Computed values

hydroxylated wurtzite ZnO(0001) (5.6 bridging OH/nm²), surface O atom (bonded to H and Zn, and to Zn of the adsorbate; donating an H bond to O; 0.6 Å above the adsorbate-free surface's top heavy atom) beside the adsorbed product of the step O-ZnEt* + H2O2 → O-Zn(OEt)* + H2O (earlier: ZnEt2 binds at O-H and loses Et as C2H6), coverage 0.92 per nm² by HSE06 ΔSCF on r2SCAN+rVV10 geometries (remark: its lab check passed, but had no case like this; the slab has an unscreened polarization field; the slab's own field lowers the top's lines by roughly 0.2 eV against the substrate's; the product may have lower forms) -> core-level O 1s binding energy (from the vacuum level of the adsorbate-free surface, calibrated to one measured line) 534.27 eV, core-level O 1s binding-energy shift (relative to the substrate's own line) 1.16 eV
the reaction NH2* + O* → NH* + OH* on Hf/N-terminated HfN(100) by harmonic transition-state theory on r2SCAN+rVV10//rev-vdW-DF2 (remark: the same calculation in rev-vdW-DF2 missed its lab check on barriers) -> log10 of the forward rate constant in s⁻¹ (200 °C, per site at unit coverages) 9.1, log10 of the forward rate constant in s⁻¹ (300 °C, per site at unit coverages) 9.8, log10 of the forward rate constant in s⁻¹ (400 °C, per site at unit coverages) 10.3, log10 of the backward rate constant in s⁻¹ (300 °C, per site at unit coverages) 11.7